Computed values

| crystal | system | theory | remark | result |
|---|---|---|---|---|
| NbCl5* → NbCl4* + Cl* step on Si-terminated NbSi2(10-12) at a CH3 precoverage of 6.5 nm⁻² | 1.53 nm² cell | harmonic transition-state theory on rev-vdW-DF2 | this method missed its lab check on clean surfaces' barriers; the surface itself rearranges; the layer rearranges into a higher form than its reference, and a lower one may exist; may include a further rebuilding of the surface; getting through the layer probably has a higher barrier; may be too fast, as any rise to the separated fragments isn't counted | log10 of the reactive sticking coefficient at 300 °C, neglecting site blocking by the layer -7.7 |
| surface reaction CH3CH2OH_ads → CH3CH2O_ads + H_ads on Ru(0001) with 5.9 × 10¹⁴ cm⁻² of preadsorbed CH3 | 1.02 nm² cell | harmonic transition-state theory on optB88-vdW//rev-vdW-DF2 | the same calculation in rev-vdW-DF2 missed its lab check on clean surfaces' barriers; any barrier to entering the layer is left out | log10 of the reactive sticking coefficient at 300 °C, neglecting site blocking by the layer -2.2 |
| Si2Cl6* → 2 SiCl3* on Cl-precovered, Si-terminated TaSi2(10-12) (7.9 Cl nm⁻²) | 1.53 nm² cell | harmonic transition-state theory on r2SCAN+rVV10//rev-vdW-DF2 | the same calculation in rev-vdW-DF2 missed its lab check on clean surfaces' barriers; the barrier may be too high, as the path starts above the reactants' lowest state; the surface itself rearranges; counts from the reactant's rearranged layer; the top may be too high, as its layer is in a higher form than the reactant's; may include a further rebuilding of the surface; DFT didn't follow the whole path; may be too fast, as any rise to the separated fragments isn't counted | log10 of the reactive sticking coefficient at 300 °C, neglecting site blocking by the layer -28.2 |
| the reaction Ru(dmbd)(CO)3* → Ru(dmbd)(CO)2* + CO* on Al-terminated RuAl(100) precovered with 1.2 dmbd per nm² | 1.61 nm² cell, dmbd: 2,3-dimethylbutadiene | harmonic transition-state theory on RPBE//rev-vdW-DF2 | the barrier may be far too high, as the path may not begin at the reactant's lowest pose; the saddle has no imaginary mode on a rigid slab; any barrier to entering the layer is left out; may be too fast, as any rise to the separated fragments isn't counted | log10 of the reactive sticking coefficient at 300 °C, neglecting site blocking by the layer -23.6 |
| *Al(CH3)3 decomposition to *Al(CH3)2 + *CH3 over the Al-terminated (110) facet of Al3Ta already covered by 8.6 Cl adatoms per nm² | 1.4 nm² cell | harmonic transition-state theory on r2SCAN+rVV10//rev-vdW-DF2 | the same calculation in rev-vdW-DF2 missed its lab check on clean surfaces' barriers; the layer has a lower arrangement that the search missed; the surface itself rearranges; counts from the reactant's rearranged layer; the top may be too high, as its layer is in a higher form than the reactant's; may include a further rebuilding of the surface; any barrier to entering the layer is left out; only an estimate, as no saddle converged | log10 of the reactive sticking coefficient at 300 °C, neglecting site blocking by the layer -7.2 |
| breakup of surface-bound CH3OH into adsorbed CH3 and OH fragments on the (110) face of molybdenum already carrying 7.1 CO per square nanometer | 1.12 nm² cell | harmonic transition-state theory on rev-vdW-DF2 | this method missed its lab check on clean surfaces' barriers; a lower path, on which other bonds change too, may exist; any barrier to entering the layer is left out | log10 of the reactive sticking coefficient at 300 °C, neglecting site blocking by the layer -3.5 |
| surface step Ir(acac)3* → Ir(acac)2* + acac* on a slab of Ir(211) carrying 5.5 preadsorbed CH3 per nm² | 1.82 nm² cell, acac: acetylacetonate | harmonic transition-state theory on RPBE//rev-vdW-DF2 | may be too fast, as any rise to the separated fragments isn't counted | log10 of the reactive sticking coefficient at 300 °C, neglecting site blocking by the layer -62.2 |
| the reaction SiFI3* → SiI3* + F* on Si-terminated hexagonal MoSi2(10-11) | - | harmonic transition-state theory on RPBE//rev-vdW-DF2 | - | log₁₀ of the surface reaction probability per collision from the gas phase at 300 °C -17.5 |
| reaction AlH3(N(CH3)3)* → AlH3* + N(CH3)3* on Al/Co-terminated CoAl(110) precovered with 6.6 Cl per nm² | 0.91 nm² cell | harmonic transition-state theory on r2SCAN+rVV10//rev-vdW-DF2 | the same calculation in rev-vdW-DF2 missed its lab check on clean surfaces' barriers; no saddle was found on the path; the slab's lower magnetic state isn't used; may be too fast, as any rise to the separated fragments isn't counted | log10 of the reactive sticking coefficient at 300 °C, neglecting site blocking by the layer 0.0 |
| the reaction SiH3N(CH3)2* → N(CH3)2* + SiH3* on Si-terminated MnP-type RhSi(011) (axes b < a < c) precovered with 7.6 Cl per nm² | 1.58 nm² cell | harmonic transition-state theory on optB88-vdW//rev-vdW-DF2 | the same calculation in rev-vdW-DF2 missed its lab check on clean surfaces' barriers; any barrier to entering the layer is left out; may be too fast, as any rise to the separated fragments isn't counted | log10 of the reactive sticking coefficient at 300 °C, neglecting site blocking by the layer -3.7 |
| CH4* ⟶ CH3* + H* on a 8.6 nm⁻² CH3-precovered, Al-terminated Al3Ti(110) surface | 1.4 nm² cell | harmonic transition-state theory on optB88-vdW//rev-vdW-DF2 | the same calculation in rev-vdW-DF2 missed its lab check on clean surfaces' barriers; the layer has a lower arrangement that the search missed; the surface itself rearranges; counts from the reactant's rearranged layer; the top may be too high, as its layer is in a higher form than the reactant's; the layer is metastable | log10 of the reactive sticking coefficient at 300 °C, neglecting site blocking by the layer -25.6 |
| reaction Rh(EtCp)(chd)* → Rh(EtCp)* + chd* on Rh(111) precovered with 7.6 O per nm² | 1.57 nm² cell, chd: 1,3-cyclohexadiene | harmonic transition-state theory on optB88-vdW//rev-vdW-DF2 | the same calculation in rev-vdW-DF2 missed its lab check on clean surfaces' barriers; the layer has a lower arrangement that the search missed; counts from the reactant's rearranged layer; the top may be too high, as its layer is in a higher form than the reactant's; the search may have missed a lower arrangement of the layer; any barrier to entering the layer is left out; DFT didn't follow the whole path; may be too fast, as any rise to the separated fragments isn't counted | log10 of the reactive sticking coefficient at 300 °C, neglecting site blocking by the layer -0.1 |